Compound  Symmetry  Method  Cell volume per atom [Å³ per atom]
trigonal Li2CaO2  P-3m1, No. 164  HSE06+D3  10